r²SCAN+D3(BJ)-ATM run on A15 Nb3Si (Pm-3n), Sb substituting for Nb, 1 in 24 finished: substitutional energy = 0.48 eV
LDA run on SrCaPd2P2 (Pmm2, orthorhombic) (remark: doubtful: it includes the strain energy of another functional's geometry) finished: enthalpy of formation = -1.06 eV atom⁻¹